Relaxed structures from a DFT study of Fe on Si's site near the interface of pseudomorphic Si0.75Ge0.25 on Si(001)

They can include metastable forms and reference structures, such as a clean host or a free molecule. Learned potentials proposed many of the starting structures, and made any amorphous part.

A periodic cell (FeGe30Si209, charge -2, net moment 2 μB), relaxed in HSE06:
240
Lattice="12.174 0 0 0 12.174 0 0 0 32.9198" pbc="T T T"
Si 7.914 0.599 0.684
Si 11.564 1.855 0.69
Si 3.038 3.032 0.709
Si 6.679 4.288 0.687
Ge 10.343 5.474 0.714
Si 1.83 6.683 0.707
Si 5.468 7.926 0.704
Ge 9.12 9.134 0.712
Ge 0.63 10.307 0.688
Si 4.27 11.565 0.71
Ge 0.013 0.026 2.086
Si 3.663 1.214 2.076
Ge 7.31 2.444 2.082
Si 10.97 3.632 2.106
Si 2.406 4.849 2.061
Si 6.105 6.109 2.054
Si 9.75 7.308 2.121
Si 1.23 8.476 2.108
Si 4.853 9.739 2.083
Si 8.469 10.979 2.085
Ge 4.248 5.496 3.442
Si 7.909 6.71 3.438
Si 1.87 0.608 3.463
Si 5.469 1.796 3.462
Si 9.165 3.029 3.478
Si 0.604 4.275 3.462
Si 11.581 7.891 3.476
Si 3.039 9.134 3.466
Si 6.664 10.354 3.456
Ge 10.304 11.568 3.496
Si 6.088 0.002 4.839
Si 3.609 7.32 4.846
Si 7.286 8.519 4.784
Si 10.972 9.707 4.828
Si 2.467 10.973 4.823
Si 9.72 1.243 4.895
Ge 1.216 2.43 4.867
Ge 4.869 3.623 4.883
Ge 8.532 4.878 4.857
Si 0.005 6.077 4.859
Si 7.886 0.642 6.224
Si 1.821 6.682 6.231
Ge 5.478 7.884 6.213
Ge 9.124 9.085 6.195
Ge 0.619 10.364 6.223
Si 4.261 11.616 6.201
Si 11.541 1.817 6.266
Si 3.03 3.047 6.293
Si 6.708 4.25 6.272
Si 10.384 5.464 6.254
Si 0 0.022 7.647
Si 3.656 1.219 7.625
Si 7.303 2.433 7.627
Si 10.972 3.641 7.628
Si 2.429 4.878 7.631
Si 6.076 6.049 7.634
Si 9.705 7.254 7.607
Si 1.208 8.5 7.59
Ge 4.879 9.79 7.607
Ge 8.537 10.979 7.621
Si 1.831 0.627 8.994
Si 5.473 1.851 8.99
Si 9.145 3.018 8.98
Si 0.611 4.264 9.005
Si 4.26 5.442 9.001
Si 7.903 6.646 8.98
Ge 11.531 7.926 8.986
Ge 3.008 9.142 9.016
Si 6.711 10.354 9.013
Si 10.377 11.575 9.035
Si 8.507 4.823 10.328
Ge 6.109 0.022 10.395
Si 9.735 1.213 10.379
Si 1.266 2.452 10.363
Si 4.866 3.637 10.391
Si 12.172 6.091 10.359
Ge 3.656 7.266 10.425
Ge 7.295 8.495 10.392
Si 10.948 9.761 10.424
Si 2.379 10.991 10.39
Si 6.724 4.244 11.714
Ge 10.315 5.507 11.736
Si 7.952 0.625 11.802
Ge 11.595 1.811 11.755
Si 3.028 3.1 11.774
Si 1.765 6.676 11.759
Si 5.509 7.805 11.831
Si 9.13 9.147 11.789
Si 0.607 10.342 11.784
Ge 4.218 11.575 11.804
Si 7.311 2.453 13.128
Si 2.5 4.961 13.128
Si 1.251 8.522 13.127
Si 3.619 1.279 13.161
Ge 10.965 3.672 13.2
Si 6.055 5.943 13.158
Si 9.687 7.328 13.16
Ge 4.867 9.668 13.202
Si 8.523 10.96 13.162
Si 0.016 12.142 13.171
Si 1.835 0.594 14.526
Si 9.083 3.078 14.537
Si 0.699 4.301 14.484
Fe 4.262 5.483 14.531
Si 7.866 6.664 14.498
Ge 11.56 7.943 14.508
Si 10.353 11.555 14.52
Ge 5.47 1.886 14.569
Si 3.017 9.056 14.6
Si 6.724 10.339 14.56
Ge 9.723 1.228 15.91
Ge 1.263 2.464 15.908
Si 4.928 3.797 15.937
Si 8.505 4.888 15.917
Ge 0.034 6.074 15.936
Si 3.607 7.2 15.928
Si 7.283 8.483 15.895
Si 10.938 9.766 15.924
Si 2.432 10.941 15.888
Si 6.082 12.156 15.91
Si 7.879 0.591 17.302
Si 11.58 1.848 17.298
Si 3.133 3.081 17.285
Si 6.728 4.246 17.324
Si 10.328 5.466 17.283
Si 5.433 7.899 17.252
Si 9.107 9.114 17.263
Si 0.605 10.363 17.273
Si 4.251 11.555 17.268
Si 1.84 6.738 17.352
Si 0.002 0.01 18.643
Si 3.658 1.222 18.633
Si 6.091 6.098 18.636
Si 9.735 7.303 18.639
Si 4.873 9.73 18.632
Si 8.511 10.939 18.642
Si 7.328 2.427 18.674
Si 10.953 3.658 18.659
Si 2.443 4.874 18.656
Si 1.191 8.55 18.673
Si 1.835 0.611 20.001
Si 5.481 1.823 20.007
Si 9.146 3.03 20.03
Si 0.615 4.265 20.008
Si 4.27 5.484 20.007
Si 7.907 6.704 20.003
Si 11.545 7.926 20.018
Si 3.044 9.142 20.004
Si 6.685 10.349 20.008
Si 10.344 11.562 19.997
Si 6.091 0.003 21.371
Si 9.751 1.206 21.38
Si 1.218 2.434 21.364
Si 4.873 3.655 21.364
Si 8.522 4.873 21.364
Si 12.172 6.092 21.365
Si 3.651 7.31 21.363
Si 7.302 8.526 21.37
Si 10.942 9.746 21.377
Si 2.438 10.962 21.369
Si 7.916 0.608 22.732
Si 11.575 1.819 22.734
Si 3.045 3.046 22.723
Si 6.698 4.261 22.726
Si 10.347 5.48 22.725
Si 1.826 6.7 22.724
Si 5.475 7.916 22.727
Si 9.12 9.139 22.737
Si 0.607 10.349 22.726
Si 4.262 11.57 22.729
Si 3.653 1.222 24.087
Si 7.308 2.437 24.088
Si 10.957 3.652 24.085
Si 2.433 4.872 24.083
Si 6.086 6.088 24.085
Si 9.738 7.306 24.087
Si 1.215 8.524 24.087
Si 4.869 9.742 24.088
Si 8.517 10.961 24.1
Si 0.005 12.171 24.095
Si 5.479 1.828 25.446
Si 9.133 3.043 25.448
Si 0.609 4.263 25.445
Si 4.26 5.479 25.443
Si 7.913 6.695 25.446
Si 11.563 7.914 25.448
Si 3.042 9.134 25.445
Si 1.83 0.611 25.451
Si 6.691 10.349 25.454
Si 10.349 11.567 25.453
Si 6.083 0.002 26.81
Si 9.74 1.22 26.813
Si 1.218 2.439 26.808
Si 4.869 3.653 26.804
Si 8.52 4.868 26.808
Si 12.172 6.088 26.808
Si 3.651 7.306 26.802
Si 7.305 8.521 26.807
Si 10.957 9.74 26.81
Si 2.437 10.959 26.809
Si 7.909 0.609 28.169
Si 11.568 1.832 28.172
Si 3.046 3.047 28.167
Si 6.692 4.258 28.168
Si 10.345 5.475 28.167
Si 1.827 6.699 28.165
Si 5.478 7.91 28.161
Si 9.13 9.132 28.169
Si 0.611 10.35 28.167
Si 4.259 11.568 28.172
Si 0.005 0.003 29.526
Si 3.651 1.223 29.532
Si 7.298 2.432 29.531
Si 10.956 3.655 29.537
Si 2.437 4.874 29.525
Si 6.078 6.084 29.525
Si 9.733 7.301 29.524
Si 1.222 8.525 29.526
Si 4.873 9.735 29.52
Si 8.521 10.96 29.53
Si 1.827 0.611 30.892
Si 5.473 1.828 30.9
Si 9.123 3.039 30.89
Si 0.616 4.266 30.889
Si 4.256 5.48 30.896
Si 7.902 6.696 30.88
Si 11.564 7.908 30.874
Si 3.054 9.125 30.886
Si 6.691 10.348 30.885
Si 10.352 11.574 30.883
Si 8.493 4.866 32.235
Si 0.02 6.098 32.243
Si 7.274 8.514 32.239
Si 10.953 9.735 32.217
Si 2.474 10.961 32.236
Si 9.743 1.219 32.257
Si 1.22 2.439 32.252
Si 4.856 3.654 32.262
Si 3.649 7.304 32.264
Si 6.087 12.17 32.254

A periodic cell (FeGe30Si209, charge +1, net moment 3 μB), relaxed in HSE06:
240
Lattice="12.174 0 0 0 12.174 0 0 0 32.9198" pbc="T T T"
Si 7.915 0.599 0.679
Si 11.564 1.855 0.684
Si 3.038 3.031 0.705
Si 6.679 4.288 0.683
Ge 10.343 5.474 0.707
Si 1.83 6.683 0.703
Si 5.468 7.926 0.7
Ge 9.12 9.134 0.706
Ge 0.631 10.306 0.683
Si 4.271 11.564 0.708
Si 6.106 6.11 2.047
Ge 0.014 0.025 2.076
Si 3.662 1.214 2.071
Ge 7.311 2.443 2.074
Si 10.97 3.632 2.097
Si 2.406 4.848 2.053
Si 9.751 7.309 2.111
Si 1.231 8.476 2.101
Si 4.856 9.738 2.079
Si 8.47 10.979 2.078
Ge 4.249 5.495 3.43
Si 7.912 6.71 3.427
Si 6.669 10.353 3.45
Si 1.867 0.608 3.455
Si 5.471 1.795 3.452
Si 9.166 3.028 3.467
Si 0.604 4.273 3.45
Si 11.581 7.891 3.466
Si 3.04 9.134 3.457
Ge 10.306 11.568 3.483
Si 6.091 0.002 4.827
Ge 8.534 4.878 4.841
Si 0.006 6.075 4.845
Si 3.61 7.318 4.831
Si 7.294 8.517 4.777
Si 10.973 9.707 4.813
Si 2.467 10.973 4.811
Si 9.724 1.243 4.882
Ge 1.212 2.431 4.857
Ge 4.87 3.623 4.868
Si 7.892 0.64 6.208
Si 10.385 5.462 6.239
Si 1.821 6.681 6.213
Ge 5.481 7.882 6.193
Ge 9.134 9.081 6.188
Ge 0.616 10.367 6.206
Si 4.262 11.616 6.183
Si 11.539 1.818 6.258
Si 3.031 3.045 6.275
Si 6.711 4.248 6.253
Si 12.17 0.021 7.633
Si 3.656 1.218 7.605
Si 7.31 2.434 7.606
Si 10.962 3.645 7.619
Si 2.428 4.875 7.609
Si 6.084 6.048 7.611
Si 9.723 7.247 7.6
Si 1.205 8.5 7.566
Ge 4.885 9.79 7.582
Ge 8.547 10.979 7.603
Si 1.834 0.615 8.97
Si 5.482 1.841 8.957
Si 9.138 3.018 8.978
Si 0.613 4.263 8.985
Si 4.263 5.441 8.969
Si 7.908 6.646 8.959
Ge 11.549 7.923 8.987
Ge 3.002 9.156 8.977
Si 6.712 10.365 8.984
Si 10.379 11.573 9.027
Si 1.244 2.438 10.326
Si 4.874 3.632 10.345
Si 8.507 4.837 10.322
Ge 7.327 8.51 10.349
Ge 6.12 0.027 10.376
Si 9.734 1.214 10.37
Si 0.015 6.075 10.358
Ge 3.656 7.276 10.372
Si 10.953 9.757 10.415
Si 2.374 10.984 10.373
Ge 11.604 1.792 11.746
Si 3.052 3.021 11.71
Si 6.704 4.237 11.705
Ge 10.321 5.509 11.734
Si 7.952 0.633 11.791
Si 1.804 6.685 11.756
Si 5.492 7.892 11.757
Si 9.127 9.161 11.781
Si 0.61 10.332 11.774
Ge 4.222 11.574 11.764
Si 2.464 4.849 13.042
Si 3.61 1.244 13.148
Si 7.34 2.474 13.124
Si 6.089 6.052 13.054
Si 9.662 7.328 13.139
Si 1.23 8.503 13.128
Ge 10.996 3.669 13.174
Ge 4.876 9.701 13.188
Si 8.525 10.975 13.157
Si 0.015 12.126 13.166
Si 1.839 0.547 14.522
Ge 5.463 1.903 14.519
Si 9.114 3.089 14.545
Si 0.72 4.267 14.534
Fe 4.263 5.482 14.52
Si 7.844 6.697 14.536
Ge 11.532 7.933 14.516
Si 10.353 11.555 14.521
Si 3.032 9.035 14.558
Si 6.718 10.384 14.553
Si 6.072 0.017 15.933
Ge 9.72 1.225 15.914
Ge 1.244 2.399 15.925
Si 8.504 4.897 15.912
Ge 0.028 6.07 15.936
Si 7.294 8.54 15.909
Si 10.939 9.769 15.928
Si 2.441 10.902 15.909
Si 4.859 3.704 16.034
Si 3.664 7.264 16.022
Si 7.876 0.608 17.31
Si 11.558 1.831 17.321
Si 6.719 4.293 17.325
Si 10.324 5.468 17.299
Si 5.501 7.934 17.315
Si 9.122 9.131 17.282
Si 0.604 10.35 17.282
Si 4.248 11.557 17.277
Si 3.05 3.045 17.353
Si 1.838 6.7 17.364
Si 9.738 7.309 18.65
Si 3.658 1.196 18.675
Si 7.302 2.437 18.673
Si 10.945 3.656 18.668
Si 2.431 4.868 18.706
Si 6.096 6.108 18.683
Si 1.208 8.545 18.679
Si 4.868 9.756 18.67
Si 8.509 10.952 18.655
Si 0 12.171 18.658
Si 1.819 0.607 20.025
Si 5.478 1.827 20.03
Si 9.128 3.043 20.032
Si 0.592 4.263 20.039
Si 4.268 5.485 20.039
Si 7.925 6.708 20.033
Si 11.555 7.918 20.023
Si 3.042 9.142 20.026
Si 6.696 10.354 20.029
Si 10.342 11.563 20.011
Si 6.091 0.004 21.39
Si 9.739 1.211 21.381
Si 1.211 2.434 21.385
Si 4.87 3.654 21.39
Si 8.523 4.873 21.386
Si 12.166 6.095 21.388
Si 3.65 7.314 21.387
Si 7.304 8.529 21.389
Si 10.947 9.744 21.382
Si 2.433 10.962 21.39
Si 7.916 0.609 22.746
Si 11.561 1.824 22.743
Si 3.039 3.047 22.741
Si 6.697 4.262 22.744
Si 10.345 5.481 22.747
Si 1.822 6.702 22.742
Si 5.477 7.918 22.744
Si 9.128 9.136 22.748
Si 0.602 10.35 22.74
Si 4.261 11.571 22.743
Si 12.171 0 24.102
Si 3.65 1.223 24.1
Si 7.307 2.436 24.101
Si 10.955 3.652 24.101
Si 2.431 4.874 24.098
Si 6.085 6.089 24.1
Si 9.736 7.307 24.103
Si 1.213 8.526 24.1
Si 4.869 9.744 24.1
Si 8.521 10.96 24.108
Si 1.824 0.613 25.457
Si 5.478 1.828 25.456
Si 9.131 3.043 25.46
Si 0.607 4.264 25.458
Si 4.258 5.48 25.455
Si 7.911 6.696 25.459
Si 11.562 7.915 25.46
Si 3.041 9.136 25.455
Si 6.693 10.35 25.461
Si 10.347 11.568 25.464
Si 6.083 0.002 26.816
Si 9.739 1.22 26.822
Si 1.217 2.439 26.817
Si 4.868 3.653 26.812
Si 8.518 4.868 26.817
Si 12.171 6.088 26.817
Si 3.65 7.307 26.81
Si 7.304 8.522 26.816
Si 10.956 9.741 26.819
Si 2.434 10.961 26.814
Si 7.908 0.609 28.174
Si 11.567 1.832 28.178
Si 3.045 3.046 28.172
Si 6.691 4.258 28.174
Si 10.344 5.475 28.174
Si 1.827 6.7 28.17
Si 5.477 7.911 28.167
Si 9.129 9.133 28.175
Si 0.611 10.351 28.172
Si 4.258 11.568 28.175
Si 0.005 0.003 29.529
Si 3.652 1.223 29.534
Si 7.297 2.432 29.534
Si 10.956 3.655 29.54
Si 2.437 4.874 29.528
Si 6.077 6.084 29.528
Si 9.732 7.301 29.527
Si 1.221 8.525 29.53
Si 4.871 9.736 29.523
Si 8.52 10.96 29.533
Si 1.828 0.61 30.892
Si 5.473 1.827 30.901
Si 9.123 3.039 30.89
Si 0.617 4.266 30.889
Si 4.255 5.48 30.896
Si 7.901 6.696 30.881
Si 11.564 7.908 30.875
Si 3.054 9.125 30.887
Si 6.69 10.349 30.886
Si 10.351 11.574 30.883
Si 1.22 2.438 32.25
Si 8.493 4.866 32.233
Si 0.02 6.098 32.241
Si 7.273 8.514 32.237
Si 10.953 9.735 32.214
Si 2.475 10.96 32.235
Si 9.742 1.218 32.254
Si 4.856 3.654 32.26
Si 3.649 7.304 32.263
Si 6.086 12.17 32.254

A periodic cell (FeGe30Si209, charge -3, net moment 3 μB), relaxed in HSE06:
240
Lattice="12.174 0 0 0 12.174 0 0 0 32.9198" pbc="T T T"
Si 7.914 0.599 0.683
Si 11.563 1.857 0.688
Si 3.037 3.032 0.708
Si 6.677 4.289 0.686
Ge 10.342 5.475 0.71
Si 1.83 6.684 0.707
Si 5.468 7.927 0.704
Ge 9.12 9.136 0.711
Ge 0.63 10.308 0.688
Si 4.269 11.566 0.712
Ge 0.012 0.027 2.085
Si 3.661 1.216 2.076
Ge 7.309 2.445 2.08
Si 10.971 3.635 2.103
Si 2.406 4.85 2.059
Si 6.104 6.11 2.053
Si 9.748 7.309 2.119
Si 1.231 8.477 2.108
Si 4.852 9.739 2.084
Si 8.468 10.98 2.086
Ge 4.248 5.498 3.44
Si 7.908 6.712 3.436
Si 1.868 0.61 3.463
Si 5.468 1.798 3.461
Si 9.166 3.034 3.473
Si 0.604 4.276 3.459
Si 11.58 7.89 3.473
Si 3.038 9.136 3.467
Si 6.665 10.355 3.457
Ge 10.303 11.569 3.497
Si 6.087 0.004 4.838
Si 3.608 7.321 4.845
Si 7.287 8.519 4.785
Si 10.971 9.704 4.823
Si 2.467 10.975 4.823
Si 9.721 1.251 4.89
Ge 1.214 2.433 4.867
Ge 4.869 3.626 4.883
Ge 8.531 4.88 4.854
Si 0.005 6.077 4.857
Si 7.888 0.651 6.216
Si 1.82 6.681 6.23
Ge 5.478 7.886 6.212
Ge 9.127 9.084 6.196
Ge 0.618 10.36 6.218
Si 4.26 11.619 6.201
Si 11.538 1.822 6.267
Si 3.029 3.049 6.293
Si 6.708 4.255 6.271
Si 10.384 5.465 6.252
Si 12.169 0.018 7.637
Si 3.657 1.223 7.625
Si 7.303 2.439 7.625
Si 10.968 3.646 7.631
Si 2.429 4.878 7.632
Si 6.077 6.052 7.634
Si 9.709 7.251 7.61
Si 1.208 8.497 7.589
Ge 4.877 9.791 7.607
Ge 8.544 10.99 7.607
Si 1.826 0.615 8.979
Si 5.473 1.863 8.991
Si 9.14 3.026 8.984
Si 0.611 4.265 9.005
Si 4.26 5.444 9
Si 7.904 6.649 8.979
Ge 11.537 7.92 8.992
Ge 3.007 9.133 9.017
Si 6.718 10.374 8.993
Si 10.377 11.577 9.033
Si 1.252 2.433 10.342
Si 8.495 4.828 10.339
Ge 6.111 0.031 10.388
Si 9.729 1.214 10.376
Si 4.863 3.647 10.399
Si 0.014 6.09 10.372
Ge 3.663 7.262 10.434
Ge 7.314 8.524 10.363
Si 10.956 9.762 10.421
Si 2.38 10.987 10.382
Si 3.011 3.062 11.747
Si 6.706 4.278 11.741
Ge 10.317 5.508 11.738
Si 7.946 0.636 11.802
Ge 11.59 1.804 11.752
Si 1.788 6.647 11.786
Si 5.536 7.854 11.796
Si 9.138 9.156 11.784
Si 0.615 10.335 11.783
Ge 4.22 11.576 11.789
Si 7.29 2.462 13.13
Si 2.445 4.862 13.124
Si 6.103 6.05 13.145
Si 1.272 8.515 13.129
Si 3.606 1.261 13.152
Ge 10.936 3.659 13.199
Si 9.711 7.34 13.159
Ge 4.881 9.686 13.191
Si 8.526 10.968 13.159
Si 0.013 12.136 13.168
Si 1.824 0.596 14.526
Si 9.061 3.071 14.54
Si 0.657 4.272 14.492
Fe 4.258 5.481 14.522
Si 7.903 6.69 14.504
Ge 11.579 7.95 14.509
Si 10.353 11.555 14.521
Ge 5.46 1.842 14.56
Si 3.03 9.098 14.59
Si 6.735 10.337 14.56
Ge 9.713 1.224 15.912
Ge 1.244 2.451 15.92
Si 4.869 3.697 15.947
Si 8.493 4.888 15.914
Ge 0.041 6.073 15.931
Si 3.659 7.294 15.933
Si 7.304 8.494 15.904
Si 10.948 9.77 15.926
Si 2.429 10.957 15.891
Si 6.084 12.139 15.914
Si 7.873 0.592 17.307
Si 11.566 1.836 17.306
Si 3.106 3.036 17.318
Si 6.69 4.243 17.295
Si 10.327 5.465 17.278
Si 1.875 6.734 17.323
Si 5.46 7.935 17.279
Si 9.122 9.123 17.27
Si 0.611 10.36 17.277
Si 4.251 11.553 17.276
Si 2.448 4.871 18.649
Si 6.086 6.095 18.629
Si 9.738 7.301 18.639
Si 8.513 10.943 18.649
Si 0 0.001 18.651
Si 3.648 1.198 18.66
Si 7.318 2.439 18.663
Si 10.95 3.657 18.658
Si 1.203 8.534 18.662
Si 4.881 9.746 18.655
Si 1.827 0.596 20.02
Si 5.482 1.823 20.01
Si 9.139 3.032 20.026
Si 0.616 4.266 20.003
Si 4.27 5.483 20.006
Si 7.906 6.699 19.998
Si 11.553 7.92 20.013
Si 3.044 9.137 20.006
Si 6.693 10.358 20.024
Si 10.345 11.56 20.005
Si 6.095 0.009 21.381
Si 9.748 1.209 21.379
Si 1.218 2.435 21.365
Si 4.873 3.654 21.366
Si 8.521 4.873 21.364
Si -0.001 6.089 21.365
Si 3.652 7.307 21.364
Si 7.302 8.521 21.369
Si 10.945 9.739 21.376
Si 2.433 10.949 21.381
Si 7.919 0.611 22.74
Si 11.574 1.822 22.733
Si 3.045 3.046 22.724
Si 6.698 4.261 22.727
Si 10.348 5.479 22.725
Si 1.826 6.698 22.725
Si 5.476 7.914 22.728
Si 9.122 9.132 22.736
Si 0.604 10.342 22.734
Si 4.263 11.568 22.732
Si 3.652 1.221 24.088
Si 7.308 2.439 24.092
Si 10.957 3.652 24.087
Si 2.434 4.87 24.084
Si 6.086 6.087 24.086
Si 9.739 7.303 24.089
Si 1.214 8.518 24.092
Si 4.87 9.74 24.089
Si 8.52 10.957 24.099
Si 0.003 12.171 24.094
Si 5.479 1.827 25.447
Si 0.609 4.263 25.447
Si 4.26 5.478 25.445
Si 7.913 6.694 25.448
Si 3.043 9.132 25.447
Si 1.829 0.611 25.451
Si 9.133 3.044 25.452
Si 11.563 7.911 25.452
Si 6.693 10.347 25.453
Si 10.349 11.566 25.454
Si 6.084 0.001 26.809
Si 9.74 1.219 26.813
Si 1.217 2.438 26.809
Si 4.869 3.652 26.805
Si 8.52 4.867 26.81
Si 12.172 6.085 26.811
Si 3.651 7.305 26.803
Si 7.306 8.519 26.809
Si 10.957 9.739 26.811
Si 2.437 10.958 26.808
Si 7.909 0.609 28.168
Si 11.567 1.831 28.172
Si 3.045 3.046 28.167
Si 6.692 4.257 28.169
Si 10.345 5.474 28.169
Si 1.827 6.699 28.166
Si 5.478 7.909 28.163
Si 9.13 9.132 28.17
Si 0.612 10.35 28.167
Si 4.259 11.567 28.172
Si 0.005 0.003 29.527
Si 3.652 1.222 29.532
Si 7.297 2.431 29.531
Si 10.955 3.653 29.538
Si 2.437 4.874 29.526
Si 6.078 6.082 29.526
Si 9.733 7.3 29.525
Si 1.222 8.525 29.527
Si 4.872 9.735 29.521
Si 8.521 10.959 29.531
Si 1.828 0.611 30.892
Si 5.473 1.828 30.9
Si 9.123 3.039 30.89
Si 0.616 4.266 30.889
Si 4.256 5.48 30.896
Si 7.901 6.696 30.881
Si 11.564 7.908 30.875
Si 3.054 9.125 30.887
Si 6.691 10.349 30.886
Si 10.351 11.575 30.883
Si 8.492 4.866 32.234
Si 0.02 6.099 32.242
Si 7.273 8.514 32.238
Si 10.953 9.735 32.215
Si 2.475 10.962 32.236
Si 9.742 1.219 32.256
Si 1.22 2.439 32.251
Si 4.855 3.654 32.261
Si 3.649 7.304 32.265
Si 6.086 12.17 32.255
